Q: What does HSE06+SOC give for hole carriers in As3InZn4 (No. 166)?
A: The Seebeck coefficient at 600 K and a carrier concentration of 1e+21 cm⁻³ is 8 uV/K.